Compound	Space group	Case	Method	Remark	Result
Ti6NbN7	R-3m	-	GGA-PBE	-	elastic constant C33 485.4 GPa; elastic constant C44 204.3 GPa
Al3PAsSb	P3m1	-	GGA-PBE	-	electron effective mass 0.15 m_e
Al3As2Sb	Imm2	[100]–[001] shear strain: +2.25%	B3LYP	-	theoretical band gap 2.49 eV
L12 Au3Cu	-	(001) biaxial strain, ε_∥ = +1.5%, ε_⊥ = 0	PET-OMat-S (machine-learned potential)	-	energy relative to the unstrained cell 6.256 meV/atom; mean in-plane stress, positive in tension 3.929 GPa
In4Te2SeS	-	sheet	GGA-PBE	doubtful	electron affinity 4.35 eV
niobium nitride (Nb5N6)	P6_3/mcm	-	r²SCAN	-	formation energy -1.34 eV/atom
zirconium titanium niobium nitride (ZrTiNbN3)	P3m1	-	PET-OMat-S (machine-learned potential)	-	lowest optical phonon at the zone centre (negative if imaginary) 130.3 cm⁻¹
potassium titanium selenide (KTiSe2)	R3m	-3% (0001) biaxial strain	GGA-PBEsol	-	magnetic moment 0.00 μB/atom
WSiC2	R3m	-	PET-MAD-S 1.6 (machine-learned potential)	-	shear modulus (Hill average) 112.6 GPa; Young's modulus (Hill average) 291.6 GPa; elastic constant C11 403.4 GPa; elastic constant C12 137.5 GPa; elastic constant C13 141.6 GPa; elastic constant C33 496.7 GPa
FeNbSe4	P-6m2	-2.4% biaxial strain in the (0001) plane	r²SCAN	-	magnetic moment 0.30 μB/atom
cadmium magnesium sulfide (CdMg3S4)	Amm2	-	GGA-PBEsol	-	theoretical smallest direct gap 2.466 eV
copper chromium hafnium selenide (CuCrHfSe4)	P2/m	+2% uniaxial deformation along [001]	HSE	-	magnetic moment 0.43 μB/atom
intermetallic PtPb4	Ccce	in the unit cell of PtSn4	rVV10	-	density of states within about 0.2 eV of the Fermi level 0.375 states/eV per atom
sodium lithium antimonide (NaLi5Sb2)	P3m1	-	r²SCAN	-	shear modulus (Hill average) 21.54 GPa; Young's modulus (Hill average) 51.27 GPa; elastic constant C11 67.54 GPa; elastic constant C12 14.00 GPa; elastic constant C13 6.86 GPa
iron bismuth tin oxide (FeBi2SnO6)	Cm	-	SevenNet-0 (machine-learned potential)	not the ground state	lowest optical phonon at the zone centre (negative if imaginary) -64.98 cm⁻¹
K2AgSbI6	Fm-3m	-	GGA-PBEsol	-	volume 40.7 Å³/atom